DFT results

orthorhombic lanthanum zinc germanide LaZnGe (Imma) by MACE-MPA-0 (machine-learned potential) (remark: without LO-TO splitting) → highest zone-center phonon frequency 210 cm⁻¹
orthorhombic tantalum rhodium boride TaRh$_{2}$B$_{4}$ (Immm), +1.5% strain applied along the [001] axis by optB88-vdW → volume 10 Å³ per atom